Within vdW-DF-cx, ferroelectric NbLiO₃ (initial space group R3c) is found to have an energy difference ΔE with respect to the R3̄ phase of -17.11 meV/atom.
BC8 C was studied in PBE+D3, where its energy difference ΔE with respect to the R3̄ phase equals -123.2 meV/atom.
CdSnO3 (space group Pnma) was studied in PBEsol, where its energy difference ΔE with respect to the R3̄ phase equals 15.60 meV/atom.
Within PW91, KSbO₃ (space group Fd3̄m, cubic) (remark: doubtful: it includes the strain energy of another functional's geometry) is found to have an energy difference ΔE with respect to the R3̄ phase of 40.31 meV/atom.
cubic perovskite CdTiO3 (space group Pm-3m) was studied in r2SCAN (remark: doubtful: it includes the strain energy of another functional's geometry), where its energy difference ΔE with respect to the R3̄ phase equals 190.9 meV/atom.
Ba2LaSbO6 (space group C2/m) was studied in PBEsol (remark: doubtful: it includes the strain energy of another functional's geometry), where its energy difference ΔE with respect to the R3̄ phase equals -0.06 meV/atom.
Within LDA, S (space group Pnnm, orthorhombic) is found to have an energy difference ΔE with respect to the R3̄ phase of -4.55 meV/atom.